DFT results

Crystal, Symmetry, Method, Result, observed
CeLi6Na2O6, #148, r²SCAN, theoretical density 3.51 g/cm3; atomization energy per atom 4.43 eV atom⁻¹, -
2H-MoS2, P63/mmc, r2SCAN+rVV10, theoretical density 4.90 g/cm3; decomposition energy (negative if stable) -258 meV atom⁻¹; atomization energy per atom 5.04 eV atom⁻¹, "density 5.05 g/cm³ (molybdenite), cohesive energy 5.13 eV per atom (heats of formation)"